crystal	space group	case	theory	remark	gallium-69 contact hyperfine constant [MHz]	⁶⁹Ga anisotropic hyperfine parameter b (A∥ = a + 2b) [MHz]
wurtzite GaN	P6$_{3}$mc, hexagonal	As$_\text{N}$-Fe$_\text{Ga}$ pair, charge -1, spin 2, about C1 symmetry, nucleus: Ga with 4 N at 1.90 to 1.96 Å, 3.26 Å from the atom with the most spin	PBEsol on HSE06 geometries	the isotropic part lacks core polarization	13.6	0.85